Calculated properties

Formula  Space group  Theory  Result
C10H8CuN2O6PV  P-1, no. 2  r2SCAN+rVV10  2p orbital population per N atom (occupied states) 3.5; band center ε_2p − E_VBM of occupied N states -5.02 eV; 1s orbital population per H atom (occupied states) 0.7; band center ε_1s − E_VBM of occupied H states -6.13 eV; 3d orbital population per Cu atom (occupied states) 9.2; band center ε_3d − E_VBM of occupied Cu states -2.04 eV
Ag2HgSnTe2S2  C2, no. 5  r2SCAN+rVV10  5p orbital population per Sn atom (occupied states) 2.1; 5s orbital population per Te atom (occupied states) 1.8; band center ε_5s − E_VBM of occupied Te states -11.28 eV; 5p orbital population per Te atom (occupied states) 4.6; band center ε_5p − E_VBM of occupied Te states -2.57 eV; 3p orbital population per S atom (occupied states) 4.8
FeTi2O2(PO4)2  P21/c  r2SCAN+U  total magnetic moment per atom 0.27 μB/atom
Au4ZnGa2  R-3m  r2SCAN  reflectance trough wavelength 480 nm; R_min at the reflectivity dip 67 %
Sc8Ni2Au  C2/m, no. 12  r2SCAN  total magnetic moment per atom 0.00 μB/atom
Ge3Te2Se  C2/m, no. 12  r2SCAN+rVV10  volumetric mass density 6.17 g/cc
MgCdGeCl6  P4_2nm, no. 102  HSE06  calculated min. direct gap 4.29 eV; calculated Eg (with SOC) 4.23 eV
Sr2NiRhO6  P2_1/c, no. 14  r2SCAN+U  total magnetic moment per atom 0.00 μB/atom